DFT results

interstitial H near the interface of HfO2/SiO2 on Si0.75Ge0.25(001) strained to Si, 1.4 Å into the amorphous SiO2 from interface 4, the lower (001) face of Si0.75Ge0.25 against SiO2, bonded to 1 Si at charge +1, bonded to 1 Si at charge -1; TASK (remark: one site in one model; shallow levels aren't counted; its rebonding leaves an atom further out short of a bond); q(E_F = E_VBM), Si₀.₇₅Ge₀.₂₅ 0.00 e; stable charge state for the Fermi level at the Si₀.₇₅Ge₀.₂₅ conduction band minimum -1 e
interstitial H near the interface of SiO₂ on Si₀.₇₅Ge₀.₂₅(001) strained to Si, d = 0.9 Å from interface 2 into a-SiO₂, bonding: 1 O (q = +1), 1 Si (q = -1); DFT-HSE06 (remark: one site in one model; shallow levels aren't counted; its rebonding leaves an atom further out short of a bond; a lower state of another sort isn't counted); q(E_F = E_VBM), Si₀.₇₅Ge₀.₂₅ 1 e; stable charge state for the Fermi level at the Si₀.₇₅Ge₀.₂₅ conduction band minimum -1 e